Computed values

According to HSE06, a (100)-oriented film of BaMgAu2Zn (roughly 9 Å in thickness, outermost Au sites occupied by Pd) has a calculated E_g of 0.00 eV.
At the optB88-vdW level, the (10-10) surface of Sc3Ru2PdIn3 (space group #189) (film thickness 13.2 Å) shows an electronic DOS in a window of about ±0.2 eV centered on the Fermi energy of 0.797 states/eV per atom.
At the GFN1-xTB (tight binding) level, the point defect Rh_Ge in Ge (germanium) (substitution level 1/32) shows a calculated energy gap between occupied and unoccupied states of 0.000 eV.
At the PBEsol level, In6BiSb2Se3 (space group #12) shows an average distance between Sb and its 6 nearest neighbours of 2.957 Å and an average distance between Bi and its 6 nearest neighbours of 3.008 Å.